Calculated properties

| compound | space group | system | functional | remark | result |
|---|---|---|---|---|---|
| hexagonal arsenic(III) sulfide (As₂S₃) | P6₃cm, no. 185 | temperature: 600, bands: hse06, doping: 21 | Boltzmann transport at a constant relaxation time (r²SCAN's bands fitted to HSE06's, with spin-orbit coupling) | - | CRTA Seebeck coefficient α at an n-type doping level of 10²¹ cm⁻³ and 600 K -146 μV/K; electron conductivity effective mass at n = 10²¹ cm⁻³ and 600 K 1.27 m_0; n-type Fermi surface complexity factor N_v*K* (10²¹ cm⁻³, 600 K) 3.5; (S²σ)_max for electron doping (CRTA, τ = 10 fs, T = 600 K) 47.8 μW/(cm K²); peak thermoelectric power factor (PF) for electrons along the most favorable axis at 600 K with a constant relaxation time of 10 fs 50.3 μW/(cm K²); n-type power factor anisotropy at 600 K (best-axis peak over worst-axis value at the same doping) 1.2 |
| orthorhombic nickel dichromate (NiCr₂O₇) | Cmcm, no. 63 | - | r²SCAN+U | the magnetic order is undecided | max. atomic moment 1.68 μ_B; magnetisation μ_0M 0.15 T; energy by which FM order is favored over the best competing order 0.0 meV per magnetic atom |
| monoclinic C₃Nb₄O₂ | Cm, no. 8 | - | linear response in r²SCAN | - | λ_ep 0.65 |
| tetragonal AlAsO₈Ti₂ | I4̄2d, no. 122 | - | HSE06 | - | calculated minimum direct band gap 4.03 eV; calculated E_g (with SOC) 4.02 eV; volumetric mass density 4.24 g/cm3; energy relative to competing phases 64 meV atom⁻¹ |
| Ru2AlGe | Fm-3m | (110) surface | r2SCAN | - | surface energy 2.0 J/m² |
| cubic AlOSc₃(110) | Pm3̄m, no. 221 | - | r²SCAN+rVV10 | - | work function φ 2.9 eV |
| ScW2C3 | R-3m | - | r2SCAN | - | E_f -0.3 eV per atom |
| trigonal Cd₂OSc₂ | P3̄m1, no. 164 | - | r²SCAN+rVV10 | - | compression modulus 94 GPa |